{"compound": "Y4PdPt3", "space_group": "Pm", "method": "r²SCAN", "elastic tensor component C46 [GPa]": -0.3}
{"compound": "Ni3B (nickel boride)", "space_group": "No. 82", "method": "r²SCAN", "elastic tensor component C11 [GPa]": 331, "elastic tensor component C12 [GPa]": 268, "elastic tensor component C13 [GPa]": 194, "elastic tensor component C33 [GPa]": 380, "elastic tensor component C44 [GPa]": 100, "elastic tensor component C66 [GPa]": 118}